transition-state theory on r2SCAN+rVV10 (no better than guessing on published processes) predicts that the initial uptake of pentakis(dimethylamido)tantalum after the inhibitor acetic acid (100 Pa; a full layer wherever it stays) on bare Cu(111) versus methylated amorphous SiO₂ (a model of SiOCH), with 2.8 Si-CH₃ and 1.4 OH per nm² (gas-phase precursor at a pressure of 10 Pa) (remark: this method missed its lab check on sticking probabilities; first steps on ideal surfaces, not a film's selectivity; one patch of a glass that a learned potential made; the slab may have a lower form; this approach missed its lab check on selectivity; uptake on Cu(111) is rough) has a log10 of the uptake rate on Cu(111) over that on SiOCH (150 °C) of -20.1, a log10 of the uptake rate on Cu(111) over that on SiOCH (250 °C) of -16.2 and a log10 of the uptake rate on Cu(111) over that on SiOCH (350 °C) of -13.6.